We ran r2SCAN on rhombohedral NaHf₃TaC₃S₂ (space group No. 160) and found that its magnetization M is 0.00 μ_B/atom.